Simulation summary

Ti-doped polar orthorhombic HfO2 (Pca2₁) with Ti on 12.5% of cation sites, (001) film, +2% biaxial strain, Hf28Ti4O64 SQS cell, homogeneous polarization switching with polar and spacer layers interchanged / DFT-LDA (remark: not checked against measurements) / switching barrier: 4.8 meV per formula unit / energy of the reversed state relative to the start, with the dopants left in place: -1.1 meV per formula unit / spontaneous polarization (half the charge switched along c): 46.7 μC/cm²